{"compound": "gaseous TaH2", "system": "name: tantalum dihydride", "method": "ωB97X-D3(BJ)", "remark": "a ground state's spin is unsure", "Ta–H interatomic distance (central atom to ligand) [Å]": 1.801, "angle subtended at Ta by two H atoms [deg]": 122}
{"compound": "gaseous TaHCl", "system": "name: chlorohydridotantalum", "method": "ωB97X-D3(BJ)", "remark": "a ground state's spin is unsure", "Ta–H distance [Å]": 1.811, "Ta–Cl distance [Å]": 2.289, "bond angle ∠(Cl–Ta–H) [deg]": 134}
{"compound": "gaseous TaHCl3", "system": "name: trichlorohydridotantalum", "method": "ωB97X-D3(BJ)", "Ta–H distance [Å]": 1.742, "shortest central atom–ligand distance d(Ta–Cl) [Å]": 2.270, "maximum centre-to-ligand Ta–Cl distance [Å]": 2.284, "narrowest Cl–Ta–Cl angle [deg]": 109, "maximum Cl-Ta-Cl angle [deg]": 129, "smallest Cl–Ta–H bond angle [deg]": 98}
{"compound": "gaseous TaH2F3", "system": "name: trifluorodihydridotantalum", "method": "ωB97X-D3(BJ)", "Ta–H interatomic distance (central atom to ligand) [Å]": 1.750, "shortest central atom–ligand distance d(Ta–F) [Å]": 1.853, "maximum centre-to-ligand Ta–F distance [Å]": 1.871, "narrowest F–Ta–F angle [deg]": 98, "maximum F-Ta-F angle [deg]": 164, "smallest F–Ta–H bond angle [deg]": 86}
{"compound": "gas-phase ligand-exchange reaction TaCl5 + AlH(CH3)2 → TaHCl4 + Al(CH3)2Cl", "method": "ωB97X-D3(BJ)", "r_Ta–H (new bond in product 1) [Å]": 1.73, "Ta–H Mayer bond order in the first product (new bond)": 0.96, "net atomic charge of Ta in the first product by Hirshfeld partitioning [e]": 0.58, "r_Al–Cl (new bond in product 2) [Å]": 2.11, "Mayer bond order of the new Al-Cl bond in the second product": 1.14, "Hirshfeld charge of the aluminum atom in the second product [e]": 0.58}
{"compound": "gas-phase ligand-exchange reaction Ta(CH3)3Cl2 + Si2H6 → TaH(CH3)3Cl + SiH3SiH2Cl", "method": "ωB97X-D3(BJ)", "r_Ta–H (new bond in product 1) [Å]": 1.75, "Ta–H Mayer bond order in the first product (new bond)": 0.96, "net atomic charge of Ta in the first product by Hirshfeld partitioning [e]": 0.65, "r_Si–Cl (new bond in product 2) [Å]": 2.06, "Mayer bond order of the new Si-Cl bond in the second product": 1.11, "partial atomic charge (Hirshfeld) of the reaction-center Si in product 2 [e]": 0.25}